First-principles data

[RPBE] diffusion of the interstitial H along the coincidence interface of RuAl(110) with Ti-terminated TiN(111), matched at 13:21 surface cells, rotated by 11.3°, TiN strained by 1.7% and -1.2% (remark: the same calculation in r2SCAN missed its lab check; an idealized interface): segregation energy relative to the same defect in bulk RuAl (negative = favourable) = -0.61 eV
[RPBE] diffusion of the interstitial N along the Σ5 (210)[001] symmetric tilt grain boundary in CsCl-type RuAl (remark: not checked against measurements): segregation energy relative to the same defect in bulk RuAl (negative = favourable) = -0.13 eV